PdPt2S5Te in Cm, monoclinic
functional: SCAN+rVV10
energy of mixing from Pt3TeS5 and Pd3TeS5 in the Cm structure: -5.287 meV/atom